Simulation summary

With DFT (PBEsol), we obtain for BiAs3 (space group R-3m) a lattice constant a of 7.999 Å and a lattice constant c of 10.97 Å.